Simulation summary

r2SCAN meta-GGA predicts that N on O's site near the interface of amorphous SiO2 on amorphous InGaZnO4 (2.5 Å into the amorphous InGaZnO4 from interface 1, at a site bonded to 1 Ga + 1 In + 1 Zn, Fermi level at the VBM of amorphous InGaZnO4, against N2 molecules and O2 molecules) (remark: one site in one model; a nearby site is lower; a lower state of another sort isn't counted; includes a wider rearrangement of the stack; not converged with the cell's size; an unsure charge correction; not checked against measurements) has a formation energy (q = +4) of 1.49 eV.
r2SCAN meta-GGA predicts that an O atom (neighbours Zn at 1.90 Å (which has 4 O), In at 2.03 Å (5 O), In at 2.12 Å (3 O); 3.9 Å from the defect) at an O vacancy holding one H (charge 0; as H on metal; the missing O was bonded to 2 Ga and 1 Zn; nearest metals Ga at 1.8 Å, Ga at 1.8 Å, In at 3.0 Å, Zn at 3.1 Å and Zn at 4.0 Å) in amorphous InGaZnO4 of low density (5.24 g/cm³) (remark: not checked against measurements; a learned potential made the glass; this form is never the stable one in HSE06) has a ¹⁷O a_iso of -56.7 MHz, a principal ¹⁷O HFCC (smallest in magnitude) of -45.6 MHz, a ¹⁷O hyperfine tensor eigenvalue of second-largest magnitude of -46.2 MHz and a principal ¹⁷O HFCC (largest in magnitude) of -78.4 MHz.
ωB97M-V/C-PCM//B3LYP-D4 predicts that the Si-N bond-breaking reaction in wet etching of silicon nitride by aqueous F⁻ (cluster model SiF₃-N(SiH₃)₂) (4 further explicit waters, etchant at 1 mol/L, associative path) (remark: this method missed its lab check) has a ΔG_TS4 relative to the sum of the isolated reactants (Si-N scission, T = 25 °C) of -38.1 kJ/mol and a ΔG(separated reactants → product complex) at 25 °C of -63.8 kJ/mol.
PBEsol on r²SCAN+rVV10 geometries predicts that a free-standing (101) film of 8 cation layers cut from polar orthorhombic (Pca21) ZrO2 (polar axis c, with 3 × (O added as a peroxide) on each face per 37 Å² cell) (remark: not checked against measurements; includes the effect of the field from its faces' net charge; the bare film is only metastable) has a reaction energy per O added to the bare film as a peroxide from O₂ (negative if favourable) of 0.125 eV.
DFT-LDA predicts that monoclinic (P21/c) ZrO2 with Nd on 6.25% of the cation sites and compensating vacancies on 1.56% of the O sites (clamped to the polar phase's (111) plane at +2% biaxial strain, in its own lowest orientation, one quasi-random Zr30Nd2O63 cell) (remark: not checked against measurements) has an average clamped static dielectric constant of 21.1, an ε⊥ at constant strain (long axis ≈55°, twofold axis ≈55° to the film normal, normal within the obtuse monoclinic angle) of 21.3, an average high-frequency dielectric constant ε∞ of 5.41, a smallest eigenvalue of the static εr tensor at zero strain change of 18.4, a median principal value of the static relative permittivity tensor, constant strain of 21.7 and a highest principal component of the static clamped-strain permittivity of 23.3.
rev-vdW-DF2 with HSE06 band edges predicts that a strontium-on-gallium substitution in CuAu-ordered GaAlAs₂ (P4̄m2) (an ordered alloy, with the pure elements as reservoirs) (remark: not converged with the cell's size; not checked against measurements) has an energy of defect formation with the Fermi level at the gap centre of 0.81 eV and a q minimizing the formation energy E_f(q) at EF = Eg/2 above the VBM of -1 e.
PBEsol ΔSCF on r²SCAN+rVV10 geometries predicts that a C atom (in C8H13Pt; bonded to 3 H and C) of reacted Pt(MeCp)Me3 (split into C8H13Pt (on Ga and N) and CH3 (on Ga)) on bare (101̄0) face of GaN (coverage 1.01 per nm²) (remark: its lab check passed, but had no case like this; other products may be lower) has a C 1s core-level binding energy (CLBE, from the surface's pre-adsorption vacuum level, aligned to one measured peak) of 290.17 eV.
transition-state theory on rev-vdW-DF2//r²SCAN+rVV10 gives the reaction O-Mn(C5H5)* + NH3 → O-Mn(NH2)* + CpH (co-reactant's ligand exchange; following O-H* + MnCp2 → O-Mn(C5H5)* + CpH; the grafted Mn is bonded to one O and one OH of the surface) on SiO₂(101) surface (α-cristobalite) bearing 4.9 OH/nm² as single silanols (1.63 nm² cell) (remark: r2SCAN+rVV10 missed its lab check on barriers; the products lie above the transition state; the reference surface isn't in its lowest form) a common logarithm of the barrier-crossing frequency per free site, in s⁻¹, from the gas at 1 Torr and 200 °C of -1.0, a common logarithm of the barrier-crossing frequency per free site, in s⁻¹, from the gas at 1 Torr and 300 °C of -0.5, a common logarithm of the barrier-crossing frequency per free site, in s⁻¹, from the gas at 1 Torr and 400 °C of -0.1, a lg(k/s⁻¹), adsorbed state → TS, at 100 °C of -2.2, a lg(k/s⁻¹), adsorbed state → TS, at 200 °C of 0.8 and a lg(k/s⁻¹), adsorbed state → TS, at 300 °C of 2.8.